Calculated properties

- magnesium tin zirconium oxide (Mg3SnZr2O9) (space group Cmmm), at 12 gigapascals: r2SCAN a 5.788 angstrom, unit-cell parameter b 16.72 angstrom, c lattice constant 3.828 angstrom, theoretical density 4.643 g/cm³, average nearest-neighbor distance 2.002 angstrom, mean first-shell distance ⟨R⟩ for the Mg site 2.270 angstrom
- tetragonal TlInSe2: r2SCAN lowest zone-center optical phonon frequency (negative if imaginary) 13.79 cm^-1
- Cu2PbO2 (space group C2/c), +3.38% shear strain between [001] and [010]: PBEsol strain energy 1.101 meV atom⁻¹, shear stress component 0.705 GPa
- LiInOTe (space group Pmm2): PBEsol (remark: without LO-TO splitting) highest optical phonon frequency at Γ 431 cm^-1
- ZnAl2CGe (space group P3m1): PBE formation energy per atom 0.3 eV per atom
- GaSbSe2Te (space group R3m): SevenNet-0+D3(BJ) (machine-learned potential) (remark: without LO-TO splitting) highest optical phonon frequency at Γ 193 cm^-1
- stannite Cu2CdSnSe4 (space group I-42m), -2.4% biaxial strain in the (001) plane, other dimensions held: r2SCAN strain energy 12.26 meV atom⁻¹, mean biaxial stress (tension positive) -3.521 GPa
- vanadium manganese cadmium oxide (VMn4CdO8) (space group C2): r2SCAN largest local magnetic moment (spin contribution) 4.530 μ_B